Within r2SCAN, IrNiCoSi6 (No. 44) is found to have a mean distance from Ir to its 8 nearest neighbours of 2.441 Å.
PdCoIr2Si8 (Cmmm) was studied in LDA, where its mean distance from Ir to its 8 nearest neighbours equals 2.440 Å.